First-principles data

PBEsol on r²SCAN+rVV10 geometries gives a slab model of the tetragonal ZrO2 (112) surface (P42/nmc, free-standing, 8 cation layers) (indexed on a 3.6 × 3.6 × 5.2 Å cell, with 1 × (3 O replaced by 2 N) on each face per 37 Å² cell) (remark: not checked against measurements) an energy of the crystal that it was cut from relative to the bulk monoclinic (P21/c) phase of 78.7 meV per cation.